Calculated properties

We ran HSE on Be on Al's site in wurtzite AlN in P63mc (charge 0, spin 1/2, about C3v symmetry) and found that its sum of Al atomic spin populations is 0.01 electrons, its sum of Be atomic spin populations is 0.01 electrons and its sum of N atomic spin populations is 0.99 electrons.

When the magnesium–nitrogen complex (Mg_Al–N_O) in α-aluminum(III) oxide in R-3c, No. 167 (spin-1/2 center with charge +3 and roughly C1 symmetry) is calculated with DD-PBE0 on HSE06 geometries, the sum of Al atomic spin populations is 0.03 electrons, the sum of Mg atomic spin populations is 0.01 electrons, the sum of N atomic spin populations is 0.67 electrons and the sum of O atomic spin populations is 0.30 electrons.